1. N dangling bond (backed by two Si) near the interface of Si₃N₄ on the polar faces of GaN, 3.3 Å deep in a-Si₃N₄ on Ga-face GaN (0001), interface 1: HISS (remark: one site in one model; the defect moves or rebonds away from this site; the same calculation in HSE06 missed its lab check) (0/-1) charge transition level above the VBM of GaN 1.04 eV
2. gas-phase DEA reaction e⁻ + PbH → Pb⁻ + H: PBE0-D3(BJ)//ωB97X-D3(BJ) (remark: not checked against measurements) 0 K thermochemical limit for the reaction 1.35 eV
3. H₂O₂ + GeH₃(GeH₃) reaction yielding H₂O + GeH₂(OH)(GeH₃) in water, in pure water, 1 M undissociated molecules, continuum solvation only: ωB97M-V/C-PCM//B3LYP-D4 (remark: checked against only a few measurements) ΔrG(25 °C) -345.1 kJ mol⁻¹
4. anatase polymorph of TiO₂ doped substitutionally with 1 Ca (for Ti) and interstitially with 2 H per 8 formula units, relaxed to zero stress, lowest-energy configuration sampled, SG P1: r2SCAN+rVV10 (remark: not checked against measurements) average bond length at the Ti sites 1.931 Å, minimum Ti bond distance d_min 1.796 Å, effective number of nearest neighbors around Ti 5.5, maximum atomic displacement of Ti relative to its ideal position 0.22 Å, average bond length at the Ca sites 2.307 Å, minimum Ca bond distance d_min 2.233 Å